Computed values

* near-interface carbon interstitial in SiO2/4H-SiC(1-100), at a depth of 1.0 Å in amorphous SiO2 from interface 2, first shell of 1 C + 3 Si for defect charge +2 and 1 C + 2 Si for -2: HISS (remark: one site in one model; one charge is only metastable; not converged with the cell's size; its depth differs with its charge; the same calculation in HSE06 missed its lab check) ε(-1/-2) − E_VBM, 4H-SiC 4.23 eV